Simulation summary

CaAuZn3 in Cmcm, (110) surface, 5.1 Å film
functional: LDA
work function φ: 3.47 eV

trigonal Ga5InN5Sb in P3m1, no. 156, V_{Ga}[0] center (site 5 of 5), 36-atom simulation cell
functional: r²SCAN
DOS within ~0.4 eV of E_F: 0.151 states/eV per atom